First-principles data

formula, symmetry, theory, remark, total magnetic moment per atom [μB/atom]
La4V3SiO16, P1, r2SCAN+U, the magnetic order is undecided, 0.04